Formula & Space group & System & Functional & Remark & Result \\
\hline
Ni–In pair (neutral atoms, isolated) & - & lowest electronic state found, spin-unrestricted & scalar-relativistic r2SCAN & - & twice the total spin projection (2S_z) at 1.3 Å 1; twice the total spin projection (2S_z) at 1.4 Å 1; twice the total spin projection (2S_z) at 1.5 Å 1; twice the total spin projection (2S_z) at 1.6 Å 1; twice the total spin projection (2S_z) at 1.8 Å 1; twice the total spin projection (2S_z) at 2 Å 1 \\
1,3-dimethylimidazol-2-ylidene adsorbed on hydroxylated monoclinic HfO2(-111), with 2.3 terminal OH and 2.3 bridging OH per nm² & - & coverage 0.76 per nm², intact & r2SCAN+rVV10 & - & min. d(C–Hf), adsorbate C to surface Hf 2.49 Å; maximum adsorption-induced C–N bond length change 0.012 Å \\
an isolated pair of neutral Na and As atoms & - & lowest electronic state found, spin-unrestricted & scalar-relativistic r2SCAN & spin-contaminated, so the true ground state's may differ & twice the total spin projection (2S_z) at 0.6 Å 0.00 \\
gaseous SeCl & - & - & PBE0-D3(BJ) & - & molecular dipole moment 0.67 D; ε$_{HOMO}$ -6.81 eV; calculated HOMO-LUMO energy gap 2.36 eV; ZPE 2.7 kJ mol⁻¹; S°_298 245 J/(mol K); ω of the strongest IR band (harmonic) 455 cm^-1 \\
IrLaP & I4$_1$md & r2SCAN structure & LAK + Boltzmann transport with a constant mean free path & the same calculation in r2SCAN missed its lab check & apparent charge-carrier density from the modulus of the mean Hall constant at 295 K 2.97 ×10²² cm⁻³; 295 K Hall mobility per nm of MFP 1.07 cm² V⁻¹ s⁻¹ \\
CCHCHCHC(C)CHC adsorbed on Ru(10-11) & - & - & rev-vdW-DF2 & - & minimum bond length from adsorbed-species carbon to surface ruthenium 2.03 Å; largest C-C bond length inside the adsorbate 1.50 Å \\
the transition state in the aqueous oxidation of the Si-Ge bond of Si(GeH3)(OH)2-GeH3 (a cluster model of SiGe) by H2SO5 & - & 3 further explicit waters, etchant at 1 mol/L, its parts already together, one-step oxidation; at this point: Si-O forms, Ge-O forms, Si-Ge breaks, O-O breaks and 2 H transfers & ωB97M-V/SMD//B3LYP-D4 & a structure keeps a stray imaginary mode & Wiberg bond order (WBO) of the silicon–germanium bond to the leaving group 0.75; IAO charge on the central Si atom 1.21 e; q$_{IAO}$(leaving Ge) 0.15 e; WBI(Si–O, forming) 0.29 \\
AlN(0001), with NH2 on three in four of the top Al atoms and NH3 on the rest & - & reaction N-H* + Si(nPr)(OMe)3 → N-Si(nPr)(OMe)2* + MeOH (Si(nPr)(OMe)3 = trimethoxy(propyl)silane), 1.00 nm² cell, gas at 10 Pa & transition-state theory on rev-vdW-DF2//r2SCAN+rVV10 & this method missed its lab check on sticking probabilities; a higher saddle may lie on the way; the polar slab has an unscreened field & common logarithm of the net per-site reaction rate in s⁻¹ at 150 °C, competition from other reactions ignored -16.2; common logarithm of the net per-site reaction rate in s⁻¹ at 250 °C, competition from other reactions ignored -14.0; common logarithm of the net per-site reaction rate in s⁻¹ at 350 °C, competition from other reactions ignored -12.5; common logarithm of the net per-site reaction rate in s⁻¹ at 450 °C, competition from other reactions ignored -11.4 \\
a free-standing (-101) film of 8 cation layers cut from monoclinic (P21/c) ZrO2 & - & in-plane lattice relaxed, with areas as cut, bare & r2SCAN+rVV10 & not checked against measurements & average bond length of 2-fold coordinated surface O 2.00 Å; Bader partial charge averaged over surface oxygen atoms bridging 2 cations -1.28 e; average bond length of 3-fold coordinated surface O 2.11 Å; Bader partial charge averaged over surface oxygen atoms bridging 3 cations -1.31 e \\
bare TiN(100) surface & - & ordered monolayer of the carboxylic acid C3H6O2 (R-COOH → RCOO* + ½ H2, R = ethyl), 3.2 molecules per nm², 2 per cell & rev-vdW-DF2 & - & average number of molecule–surface bonds 2 per molecule; average O–Ti bond length (molecule–surface) 2.08 Å \\
aqueous Ti(OH)$_3$-OTi(OH)$_3$ + H$_2$PO$_4$⁻ reaction (Ti–O cleavage, TiO$_2$ cluster model) & - & 3 further explicit waters, etchant at 1 mol/L, a path on which the metal first binds the new group & PBE0-D3(BJ)/SMD//B3LYP-D4 & this method missed its lab check; includes the metal's uptake of water; the metal may hold too few waters; forms with a further bridge, which can be much lower, were left out & Gibbs energy change ΔG for forming the prereaction complex from the separated reactants at 25 °C -17.4 kJ mol⁻¹; Gibbs free energy change at 25 °C from the separated reactants to transition state 1 (Ti-O bond-forming step) -8.3 kJ mol⁻¹; G$_{rel}$ of the 1st intermediate (intact bond, new metal-bound group other than H2O, T = 25 °C, referenced to separated reactants) -36.7 kJ mol⁻¹; relative free energy of TS2 at 25 °C (Ti-O bond formation, separated reactants taken as zero) -19.7 kJ mol⁻¹; G(INT2) − G(separated reactants) at 25 °C (bond intact, new non-aqua ligand on the metal) -43.8 kJ mol⁻¹; relative free energy of TS3 (2 H transfers, 25 °C, isolated reactants = 0) 9.5 kJ mol⁻¹ \\
appearance of C⁺ from gas-phase CO under electron impact (co-products: O + 2 e⁻) & - & - & r2SCAN-D4//ωB97X-D3(BJ) & not checked against measurements & thermochemical threshold E$_{th}$(0 K) 22.58 eV \\